Simulation summary

We ran hybrid DFT (HSE06) on Ba2ZnO2I2 (C2/m) and found that its theoretical band-gap energy is 4.70 eV.